optB88-vdW//r2SCAN+rVV10 gives the reaction F* + Hf(MeCp)2Me(OMe) → OMe* + Hf(MeCp)2MeF (Hf(MeCp)2Me(OMe) = methoxo(methyl)bis(methylcyclopentadienyl)hafnium) on a-Al2O3 (F coverage: 7.2 nm⁻²) (2.22 nm² supercell) (remark: r2SCAN+rVV10 missed its lab check on barriers; a higher saddle may lie on the way; one patch of a glass that a learned potential made; the slab has a lower form) a surface reaction barrier starting from the adsorbed state of 1.26 eV and an energy of the transition state with respect to the separated reactants of -1.09 eV.
transition-state theory on r2SCAN+rVV10 predicts that the reaction Hf(NMe2)4 → C8H23HfN4* + H* (by C-H scission; Hf(NMe2)4 = tetrakis(dimethylamido)hafnium) at a full inhibitor layer of 1,3-diisopropylimidazol-2-ylidene (bound by IiPr → C9H15N2* + ½ H2; 1.9 per nm²) on clean Ru(0001) surface (1.57 nm² supercell, gas pressure 10 Pa) (remark: not checked against measurements; a product has no bond to the surface, and might desorb; with estimated vibrations) has a lg(k_rev/s⁻¹), T = 250 °C of 5.8.
transition-state theory on r2SCAN+rVV10 gives the reaction [C6H6N]* + Hf(MeCp)2Me(OMe) → Me* + [C6H6N]Hf(MeCp)2(OMe) (Hf(MeCp)2Me(OMe) = methoxo(methyl)bis(methylcyclopentadienyl)hafnium) at a full inhibitor layer of aniline (bound by aniline → C6H6N* + ½ H2; 5.4 per nm²), less one molecule per cell, on clean Cu(111) surface (1.48 nm² supercell, gas pressure 10 Pa) (remark: not checked against measurements; a surface atom is drawn up, over an unknown barrier; from a constrained structure, not a true saddle; the separated products may be too high; the top may be a constrained point on the way into the layer; with estimated vibrations) a base-10 logarithm of the per-site net rate in s⁻¹ at 150 °C, assuming no competing reactions of -24.3, a base-10 logarithm of the per-site net rate in s⁻¹ at 250 °C, assuming no competing reactions of -20.3 and a base-10 logarithm of the per-site net rate in s⁻¹ at 350 °C, assuming no competing reactions of -17.6.
r2SCAN+rVV10 gives the reaction O-[C4H12NSi]* + MoCl5 → O-MoCl4* + [C4H12NSi]Cl at a full inhibitor layer of bis(dimethylamino)dimethylsilane (bound by SiMe2(NMe2)2 + H* → SiC4H12N* + C2H7N; 2.0 per nm²) on a-MoO3 with 4.1 OH/nm² (Mo native oxide model) (1.46 nm² supercell) (remark: one patch of a glass that a learned potential made) a length of the reacting Si–Cl bond in the transition-state structure of 2.23 Å, a length of the reacting Mo–O bond in the transition-state structure of 1.89 Å, a length of the reacting Si–O bond in the transition-state structure of 2.00 Å and a length of the reacting Mo–Cl bond in the transition-state structure of 2.62 Å.
rev-vdW-DF2//r2SCAN+rVV10 predicts that the reaction C4H7O2* + H2 → nPrCOOH + H* at a full inhibitor layer of butanoic acid (bound by nPrCOOH + OH* → C4H7O2* + H2O; 0.7 per nm²) on SiOCH, modeled as methylated amorphous SiO2 with 2.8 Si-CH3 and 1.4 OH per nm² (1.45 nm² supercell) (remark: r2SCAN+rVV10 missed its lab check on layers' densities and losses; one patch of a glass that a learned potential made; the slab may have a lower form) has a surface reaction barrier starting from the adsorbed state of 1.48 eV, an energy of the transition state with respect to the separated reactants of 1.37 eV, a reaction energy from the separated reactants to the adsorbed products of 0.53 eV, a reaction energy including product desorption, relative to the separated reactants of 1.07 eV and a desorption energy of the gaseous by-product of 0.54 eV.
transition-state theory on ωB97M-V//r2SCAN+rVV10 predicts that the reaction O-H* + HfCl4 → O-HfCl3* + HCl at a full inhibitor layer of butylphosphonic acid (bound by BuPO3H2 + OH* → PC4H10O3* + H2O; 3.3 per nm²) on amorphous HfO2 with 6.7 OH per 100 Å² of surface (1.19 nm² supercell, gas pressure 10 Pa) (remark: not checked against measurements; one patch of a glass that a learned potential made; the top may be a constrained point on the way into the layer; with estimated vibrations) has a log10(k/s⁻¹) from the adsorbed state at 250 °C of 2.7.
optB88-vdW//r2SCAN+rVV10 gives the reaction O-H* + Hf(NEtMe)4 → O-Hf(NEtMe)3* + HNEtMe (Hf(NEtMe)4 = tetrakis(ethylmethylamido)hafnium) on amorphous InGaZnO4 with 6.9 OH per 100 Å² of surface (2.33 nm² supercell) (remark: r2SCAN+rVV10 missed its lab check on barriers; one patch of a glass that a learned potential made; other bonds change too; the slab has a lower form) an energy of the transition state with respect to the separated reactants of -2.65 eV.
transition-state theory on optB88-vdW//r2SCAN+rVV10 gives the reaction [C3H9O3Si]* + Ru(tmm)(CO)3 → [C3H9O3Si]Ru(tmm)(CO)2* + CO (Ru(tmm)(CO)3 = tricarbonyl(trimethylenemethane)ruthenium) at a full inhibitor layer of trimethoxy(propyl)silane (bound by Si(nPr)(OMe)3 → SiC6H15O3* + ½ H2; 1.4 per nm²) on clean Co(0001) surface (1.47 nm² supercell, gas pressure 10 Pa) (remark: not checked against measurements; an upper limit; from a constrained structure, not a true saddle; the final products' energy is unknown; the true top may be higher; with estimated vibrations) a base-10 logarithm of the per-site net rate in s⁻¹ at 150 °C, assuming no competing reactions of -21.0, a base-10 logarithm of the per-site net rate in s⁻¹ at 250 °C, assuming no competing reactions of -17.2 and a base-10 logarithm of the per-site net rate in s⁻¹ at 350 °C, assuming no competing reactions of -14.6.
r2SCAN+rVV10 predicts that (2,4-dimethylpentadienyl)(ethylcyclopentadienyl)ruthenium adsorbed on bare TaN(100), cubic phase, distorted (1.54 nm² supercell) (remark: not checked against measurements; crowded by its periodic images; its electronic state is in doubt; the adsorbed molecule has a nearly broken bond; the ideal slab's distortion is peculiar to this cell) has a molecular adsorption energy (negative if bound) of -3.39 eV.
transition-state theory on optB88-vdW//r2SCAN+rVV10 gives MoCl5 adsorbed on a full inhibitor layer of octylphosphonic acid (bound by OctPO3H2 → PC8H18O3* + ½ H2; 5.4 per nm²) on clean W(110) surface (1.48 nm² supercell, gas pressure 10 Pa) (remark: not checked against measurements; each molecule is taken to wait as the bound ion; the adsorbed precursor is ionized, so this holds only at about one per cell; with estimated vibrations) a log₁₀ of the equilibrium fractional surface coverage of the undissociated molecule at 400 °C, reactions excluded of -0.9.
ωB97M-V//r2SCAN+rVV10 gives the reaction O-H* + HfCp(NMe2)3 → O-Hf(C5H5)(NMe2)2* + HNMe2 (HfCp(NMe2)3 = (cyclopentadienyl)tris(dimethylamido)hafnium) on La2O3(0001) (hexagonal, hydroxylated, 10.0 OH/nm²) (1.20 nm² supercell) (remark: r2SCAN+rVV10 missed its lab check on barriers; includes a rearrangement of the surface; the slab has a lower form; the surface has many forms, and lower ones may exist) a surface reaction barrier starting from the adsorbed state of 0.35 eV.
transition-state theory on ωB97M-V//r2SCAN+rVV10 gives the reaction Mo(NMe2)3* + H2 → MoH(NMe2)2* + HNMe2 (with further changes of bonds) on hydroxylated monoclinic ZrO2(-111), with 4.5 bridging OH per nm², carrying the product of O-H* + Mo(NMe2)4 → O-Mo(NMe2)3* + HNMe2 (1.33 nm² supercell, gas pressure 10 Pa) (remark: not checked against measurements; a barrierless path may exist; a bond of the adsorbed molecule is much longer than in the gas; a structure isn't fully relaxed; includes a rearrangement of the surface; other bonds change too; the precursor's own reaction is doubtful) a base-10 logarithm of the per-site net rate in s⁻¹ at 150 °C, assuming no competing reactions of -7.6, a base-10 logarithm of the per-site net rate in s⁻¹ at 250 °C, assuming no competing reactions of -5.7, a base-10 logarithm of the per-site net rate in s⁻¹ at 350 °C, assuming no competing reactions of -4.4 and a base-10 logarithm of the per-site net rate in s⁻¹ at 450 °C, assuming no competing reactions of -3.5.
rev-vdW-DF2//r2SCAN+rVV10 gives the reaction [C4H10Si]H* + Ru(EtCp)2 → [C4H10Si]Ru(EtCp)* + EtCpH (Ru(EtCp)2 = bis(ethylcyclopentadienyl)ruthenium) at a full inhibitor layer of butylsilane (bound by SiH3(nBu) → SiC4H11* + ½ H2; 5.6 per nm²) on clean (100) surface of TiN (1.78 nm² supercell) (remark: not checked against measurements; from a constrained structure, not a true saddle; other bonds change too) an energy of the transition state with respect to the separated reactants of 7.44 eV and a surface reaction barrier starting from the adsorbed state of 7.86 eV.
rev-vdW-DF2//r2SCAN+rVV10 gives the reaction Mo(cht)(CO)3 → Mo(cht)(CO)2* + CO (Mo(cht)(CO)3 = tricarbonyl(cycloheptatriene)molybdenum) on wurtzite-type CoO(0001) surface with a bridging OH coverage of 5.7 nm⁻² (model of the native oxide of Co) (1.40 nm² supercell) (remark: r2SCAN+rVV10 missed its lab check on barriers; an approximate top, which may be no true saddle; includes a rearrangement of the surface; the adsorbed molecule has a nearly broken bond; the saddle may be that of another motion; this method nearly closes the oxide's gap) a surface reaction barrier starting from the adsorbed state of 0.61 eV.
optB88-vdW//r2SCAN+rVV10 predicts that the reaction Ge-H* + MoOCl4 → Ge-Cl* + MoHOCl3 on Si0.5Ge0.5(100) with OH on each dimer's Si and H on its Ge, on alternate sides of the row (1.22 nm² supercell) (remark: r2SCAN+rVV10 missed its lab check on barriers; one random arrangement of the alloy) has an energy of the transition state with respect to the separated reactants of -0.79 eV.
rev-vdW-DF2//r2SCAN+rVV10 gives the reaction Mo(NtBu)2(NMe2)* + H2 → MoH(NtBu)2* + HNMe2 on β-Si3N4(0001) with 6.0 OH and 6.0 NH per nm², carrying the product of O-H* + Mo(NtBu)2(NMe2)2 → O-Mo(NtBu)2(NMe2)* + HNMe2 (1.50 nm² supercell) (remark: not checked against measurements; the precursor's own reaction is doubtful; the reference surface relaxed to a lower form; the slab has a lower form) an energy of the transition state with respect to the separated reactants of 1.40 eV, a reaction energy from the separated reactants to the adsorbed products of 0.01 eV, a reaction energy including product desorption, relative to the separated reactants of 0.93 eV and a desorption energy of the gaseous by-product of 0.92 eV.
optB88-vdW//r2SCAN+rVV10 gives the reaction C4H10O3P* → C4H9O3P + H* at a full inhibitor layer of butylphosphonic acid (bound by BuPO3H2 → PC4H10O3* + ½ H2; 4.8 per nm²) on clean Pt(111) surface (1.67 nm² supercell) (remark: r2SCAN+rVV10 missed its lab check on layers' densities and losses; other bonds change too; the reference surface relaxed to a lower form) a reaction energy to the separated products of 3.23 eV and a desorption energy of the gaseous by-product of 2.61 eV.
transition-state theory on optB88-vdW//r2SCAN+rVV10 gives the reaction MoOF3* + H2 → MoHF3(OH)* on amorphous Ta2O5 with 4.7 OH per nm² plus the O-MoOF3* groups left by O-H* + MoOF4 → O-MoOF3* + HF (1.27 nm² supercell, gas pressure 10 Pa) (remark: not checked against measurements; one patch of a glass that a learned potential made; the precursor's own reaction is doubtful; the slab has a lower form; with estimated vibrations) a log10(k/s⁻¹) from the adsorbed state at 250 °C of -11.2.
transition-state theory on r2SCAN+rVV10 predicts that the reaction [C4H9S]* + MoCl5 → Cl* + [C4H9S]MoCl4* at a full inhibitor layer of butanethiol (bound by BuSH → C4H9S* + ½ H2; 5.0 per nm²), less one molecule per cell, on Mo(110), with half a layer of O in threefold hollows (2×1) (1.82 nm² cell, gas at 10 Pa) (remark: not checked against measurements; each molecule is taken to wait as the bound ion; from a constrained structure, not a true saddle; the adsorbed precursor is ionized, so this holds only at about one per cell; the product can fall back, so it assumes a further step that takes 1 s; the reference layer relaxed to a lower form; the top may be a constrained point on the way into the layer; with estimated vibrations) has a base-10 logarithm of the per-site net rate in s⁻¹ at 250 °C, assuming no competing reactions of -0.4, a base-10 logarithm of the per-site net rate in s⁻¹ at 400 °C, assuming no competing reactions of -1.8 and a base-10 logarithm of the per-site net rate in s⁻¹ at 550 °C, assuming no competing reactions of -4.0.
transition-state theory on HSE06-D3(BJ)//r2SCAN+rVV10 predicts that the reaction Si-H* + HfCp(NMe2)3 → Si-NMe2* + HfH(C5H5)(NMe2)2 (HfCp(NMe2)3 = (cyclopentadienyl)tris(dimethylamido)hafnium) on 4H-SiC(0001) with 1 ML of H (one atop each surface Si) (0.98 nm² supercell, gas pressure 10 Pa) (remark: r2SCAN+rVV10 missed its lab check on sticking probabilities; on the hexagonally stacked one of this polytype's two terraces; with estimated vibrations) has a base-10 logarithm of the per-site net rate in s⁻¹ at 150 °C, assuming no competing reactions of -26.8, a base-10 logarithm of the per-site net rate in s⁻¹ at 250 °C, assuming no competing reactions of -22.5, a base-10 logarithm of the per-site net rate in s⁻¹ at 350 °C, assuming no competing reactions of -19.6 and a base-10 logarithm of the per-site net rate in s⁻¹ at 450 °C, assuming no competing reactions of -17.4.
optB88-vdW//r2SCAN+rVV10 gives the reaction Hf(NMe2)4 → C8H23HfN4* + H* (by C-H scission; Hf(NMe2)4 = tetrakis(dimethylamido)hafnium) at a full inhibitor layer of butanethiol (bound by BuSH + OH* → C4H9S* + H2O; 3.8 per nm²), less one molecule per cell, on disordered RuO2 layer on Ru(0001), with 3.8 OH per nm² (a model of ruthenium's native oxide) (1.57 nm² supercell) (remark: not checked against measurements; an unconfirmed saddle; its electronic state is in doubt; one patch of a glass that a learned potential made; the reference layer relaxed to a lower form) an energy of the transition state with respect to the separated reactants of 0.09 eV and a change in transition-state energy due to the inhibitor (inhibited − uninhibited, most favorable site on each) of 2.01 eV.
transition-state theory on r2SCAN+rVV10 predicts that the reaction [C2H5O]* + HfCl4 → Cl* + [C2H5O]HfCl3 at a full inhibitor layer of ethanol (bound by EtOH + OH* → C2H5O* + H2O; 5.6 per nm²), less one molecule per cell, on Cu2O(100) model of the Cu native oxide, with 5.6 bridging OH sites per nm² (1.43 nm² supercell, gas pressure 10 Pa) (remark: not checked against measurements; from a constrained structure, not a true saddle; the top may be a constrained point on the way into the layer; with estimated vibrations) has a log10(k/s⁻¹) from the adsorbed state at 250 °C of 3.3.
transition-state theory on HSE06-D3(BJ)//r2SCAN+rVV10 gives the reaction O-H* + Ru(PhEt)(Et-chd) → O-Ru(Et-chd)(PhEt·H)* (Ru(PhEt)(Et-chd) = (1-ethyl-1,4-cyclohexadiene)(ethylbenzene)ruthenium) on amorphous Si2N2O with surface coverages of 1.7 nm⁻² for NH2, 3.4 nm⁻² for OH and 3.4 nm⁻² for NH (1.18 nm² supercell, gas pressure 10 Pa) (remark: r2SCAN+rVV10 missed its lab check on sticking probabilities; a higher saddle may lie on the way; a lower path may exist; an unconfirmed saddle; crowded by its periodic images; from a constrained structure, not a true saddle; its edge-sharing tetrahedra may be unusually reactive; one patch of a glass that a learned potential made; the product can fall back, so it assumes a further step that takes 1 s; the slab has a lower form; with estimated vibrations) a base-10 logarithm of the per-site net rate in s⁻¹ at 150 °C, assuming no competing reactions of -19.3, a base-10 logarithm of the per-site net rate in s⁻¹ at 250 °C, assuming no competing reactions of -18.7, a base-10 logarithm of the per-site net rate in s⁻¹ at 350 °C, assuming no competing reactions of -18.3 and a base-10 logarithm of the per-site net rate in s⁻¹ at 450 °C, assuming no competing reactions of -18.0.
optB88-vdW//r2SCAN+rVV10 gives the reaction Ru(EtCp)* + H2 → RuH(EtCp)* + H* (with that H on an atom that held the fragment) on amorphous WO3 with 4.1 OH per nm² (a model of tungsten's native oxide), carrying the product of O-H* + Ru(EtCp)(NC4H4) → O-Ru(EtCp)* + pyrrole (1.46 nm² supercell) (remark: not checked against measurements; one patch of a glass that a learned potential made; the reference surface relaxed to a lower form) an energy of the transition state with respect to the separated reactants of 0.94 eV and a reaction energy from the separated reactants to the adsorbed products of 0.45 eV.